Computed values

r²SCAN+rVV10 run on monoclinic C12H2F8N2 in P2_1/c finished: conduction-band effective mass = 1.70 mₑ
r2SCAN meta-GGA run on monoclinic Si in P2_1/m finished: conduction-band effective mass = 0.30 mₑ; vs observed: Si (phase not stated): electron mass = 0.19 m_e (lowest value of the anisotropic mass)
r2SCAN meta-GGA run on KSi2BO6 in P212121 finished: conduction-band effective mass = 0.53 mₑ
r²SCAN+U+rVV10 run on monoclinic mercury vanadium chloride HgV2Cl4 in C2/m finished: conduction-band effective mass = 4.60 mₑ